According to DD-PBE0 on HSE06 geometries, Ta incorporated on the Ga sublattice (Ta_Ga) in ZB gallium(III) arsenide (charge +1, spin 1/2, about D2d symmetry, nucleus: As with 4 Ga at 2.45 to 2.46 Å, 4.73 Å from the atom with the most spin, mean of 4 alike) has a quadrupole coupling eQVzz/h of ⁷⁵As of -3.90 MHz and a net spin on the atom (in its Voronoi cell) of 0.004 electrons.